Hf4PdCu (space group Cmmm), point defect Zn_Cu, sublattice concentration 1/6; r²SCAN+rVV10 (remark: doubtful: it includes the strain energy of another functional's geometry); substitutional energy: -0.23 eV
hexagonal GeSb4Te7, point defect Nb_Sb (site 2 of 2), sublattice concentration 1/16; r²SCAN+rVV10; substitutional energy: -0.27 eV
FeIr3 (space group Pm-3m), Rh substituting for Ir, 1 in 24; r2SCAN; substitutional energy: -0.10 eV
In5GaP3As3 (space group Pm), point defect Cd_In (site 2 of 5), sublattice concentration 1/10; r²SCAN+rVV10; substitutional energy: 0.96 eV
Ba2FeNbO6 (space group P4/mmm), Hf substituting for Nb, 1 in 4; HSE06 (remark: not the ground state; doubtful: it includes the strain energy of another functional's geometry); substitutional energy: -0.72 eV
HfTaN (space group P4/nmm), point defect Zr_Ta, sublattice concentration 1/8; HSE06 (remark: doubtful: it includes the strain energy of another functional's geometry); substitutional energy: 0.52 eV
ordered Hf0.5Ti1.5CAs (space group P3m1), point defect Sc_Ti (site 1 of 3), sublattice concentration 1/12; r2SCAN; substitutional energy: 0.17 eV
Sc2VO5 (space group I-4), Nb substituting for V (4-fold site), 1 in 5; PBEsol; substitutional energy: -0.49 eV
Ca3GaO (space group Pm-3m), point defect Si_Ga, sublattice concentration 1/7; HSE06; substitutional energy: -0.58 eV
Ca6SnO8 (space group Fm-3m), point defect H_O (6-fold site), sublattice concentration 1/16; MACE-MPA-0 (machine-learned potential); substitutional energy: 5.48 eV
Cr5Ge3C (space group P6_3/mcm), point defect Mn_Cr (8-fold site), sublattice concentration 1/20; r2SCAN (remark: doubtful); substitutional energy: -1.01 eV
K2NiF4-type Ba2ZrO4, point defect Sr_Zr, sublattice concentration 1/5; r2SCAN; substitutional energy: 8.46 eV
Hf2PdAu3 (space group P4mm), point defect Zr_Hf (next to 9 Au and 1 Pd), sublattice concentration 1/8; vdW-DF2 (remark: doubtful: it includes the strain energy of another functional's geometry); substitutional energy: -0.13 eV
Ba2Ti13O22 (space group Cmce), point defect S_O (site 5 of 7), sublattice concentration 1/44; HSE06 (remark: doubtful: the cell isn't fully relaxed); substitutional energy: 4.26 eV
anti-CdI2-type Ti2O (space group P-3m1), point defect Pb_Ti, sublattice concentration 1/18; PET-OMAD-S (machine-learned potential); substitutional energy: 3.24 eV
Au5In3 (space group Cmcm), Sn substituting for In (7-fold site), 1 in 12; HSE06; substitutional energy: 0.29 eV
V3C2Si (space group P63/mmc), Al substituting for Si, 1 in 8; mBEEF (remark: doubtful: it includes the strain energy of another functional's geometry); substitutional energy: -0.28 eV
Ti2TaB6 (space group P6/mmm), point defect P_B, sublattice concentration 1/18; BEEF-vdW (remark: doubtful: it includes the strain energy of another functional's geometry); substitutional energy: 3.30 eV
Sc3NO3 (space group P2_1/m), point defect H_O (site 3 of 3), sublattice concentration 1/12; r²SCAN+rVV10; substitutional energy: 5.77 eV
Mn2Co3Ge (space group P-3m1), point defect Al_Ge, sublattice concentration 1/6; MACE-MPA-0 (machine-learned potential); substitutional energy: -0.55 eV
β-InSe (space group P63/mmc), Cd substituting for In, 1 in 16; r²SCAN+D3(BJ) (remark: doubtful); substitutional energy: 0.90 eV
ZrMoN2 (space group R-3), point defect Nb_Zr (site 2 of 2), sublattice concentration 1/12; r²SCAN+SOC; substitutional energy: 0.81 eV
AgInSe2 (space group R-3m), Sn substituting for In, 1 in 7; AM05 (remark: doubtful: it includes the strain energy of another functional's geometry); substitutional energy: 0.02 eV
alpha-Pt2Si, point defect Sn_Pt, sublattice concentration 1/16; HSE06 (remark: doubtful); substitutional energy: 3.53 eV
Ta2AuAl (space group Immm), point defect Pt_Au, sublattice concentration 1/9; r2SCAN; substitutional energy: -1.05 eV
L12 TiRh3, point defect Hf_Ti, sublattice concentration 1/8; HSE06; substitutional energy: -0.38 eV
La5Ru3Ga2 (space group I2_13), point defect Sn_Ga, sublattice concentration 1/8; HSE06; substitutional energy: -0.18 eV
6H-BaFeO3, point defect Ta_Fe (site 2 of 2), sublattice concentration 1/6; PBEsol (remark: doubtful); substitutional energy: -5.61 eV
CoCuSn4 (space group P4/mmm), Ni substituting for Cu, 1 in 4; r²SCAN+rVV10; substitutional energy: -0.75 eV
KAuC2 (space group P4/mmm), point defect Hg_Au, sublattice concentration 1/8; HSE06 (remark: doubtful); substitutional energy: 1.69 eV
TiMo3Se6Te2 (space group Imm2), As substituting for Se (next to 3 Mo), 1 in 12; LDA (remark: doubtful: it includes the strain energy of another functional's geometry); substitutional energy: 1.41 eV
TiTa3Nb2C3 (space group P3m1), point defect Mo_Ta (site 1 of 3), sublattice concentration 1/12; r2SCAN; substitutional energy: 0.69 eV